{"formula": "tetragonal strontium gold aluminum silicide (Sr2Au3AlSi4)", "sg": "P-4m2", "xc": "SevenNet-l3i5 (machine-learned potential)", "shear modulus (Hill average) [GPa]": 21.80, "Young's modulus (Hill average) [GPa]": 60.32, "elastic constant C11 [GPa]": 109.6, "elastic constant C12 [GPa]": 64.78, "elastic constant C13 [GPa]": 77.00, "elastic constant C33 [GPa]": 124.5}
{"formula": "monoclinic magnesium cadmium mercury oxide (Mg2CdHg3O6)", "sg": "C2/m", "xc": "MACE-MPA-0 (machine-learned potential)", "shear modulus (Hill average) [GPa]": 24.94, "Young's modulus (Hill average) [GPa]": 68.25, "Poisson's ratio (Hill average)": 0.369, "longitudinal speed of sound in a polycrystal [km/s]": 3.892, "transverse speed of sound in a polycrystal [km/s]": 1.776, "elastic Debye temperature [K]": 241.5}
{"formula": "CsRb3P2F10", "sg": "Pmm2", "xc": "PET-MAD-S 1.6 (machine-learned potential)", "shear modulus (Hill average) [GPa]": 10.40, "Young's modulus (Hill average) [GPa]": 27.01, "Poisson's ratio (Hill average)": 0.298, "longitudinal speed of sound in a polycrystal [km/s]": 3.237, "transverse speed of sound in a polycrystal [km/s]": 1.736, "elastic Debye temperature [K]": 215.2}
{"formula": "orthorhombic MoAu5 intermetallic", "sg": "Cmmm", "xc": "PET-OMat-S (machine-learned potential)", "remark": "not the ground state", "shear modulus (Hill average) [GPa]": 26.13, "Young's modulus (Hill average) [GPa]": 73.80, "Poisson's ratio (Hill average)": 0.412, "longitudinal speed of sound in a polycrystal [km/s]": 3.216, "transverse speed of sound in a polycrystal [km/s]": 1.244, "elastic Debye temperature [K]": 161.1}
{"formula": "Al5PSb4", "sg": "I-4", "case": "at 3 GPa", "xc": "PET-OMAD-S (machine-learned potential)", "shear modulus (Hill average) [GPa]": 29.11, "Young's modulus (Hill average) [GPa]": 76.50, "elastic constant C11 [GPa]": 100.6, "elastic constant C12 [GPa]": 48.65, "elastic constant C13 [GPa]": 55.93, "elastic constant C33 [GPa]": 94.07}
{"formula": "MnCo4Pd4", "sg": "I4/mmm", "case": "on the lattice of MnCo4Ni4", "xc": "MACE-MPA-0 (machine-learned potential)", "shear modulus (Hill average) [GPa]": 149.3, "Young's modulus (Hill average) [GPa]": 401.8, "elastic constant C11 [GPa]": 691.5, "elastic constant C12 [GPa]": 260.8, "elastic constant C13 [GPa]": 365.1, "elastic constant C33 [GPa]": 538.7}
{"formula": "trigonal hafnium titanium sulfide (HfTi2S6)", "sg": "P-31m", "xc": "MACE-MPA-0+D3(BJ) (machine-learned potential)", "shear modulus (Hill average) [GPa]": 28.25, "Young's modulus (Hill average) [GPa]": 69.89, "elastic constant C11 [GPa]": 155.9, "elastic constant C12 [GPa]": 34.66, "elastic constant C13 [GPa]": 14.64, "elastic constant C33 [GPa]": 41.89}
{"formula": "cubic MgPd2Ga intermetallic", "sg": "Fm-3m", "xc": "PET-OMat-S (machine-learned potential)", "shear modulus (Hill average) [GPa]": 22.62, "Young's modulus (Hill average) [GPa]": 63.73, "elastic constant C11 [GPa]": 121.8, "elastic constant C12 [GPa]": 113.3, "elastic constant C44 [GPa]": 56.68, "Poisson's ratio (Hill average)": 0.408}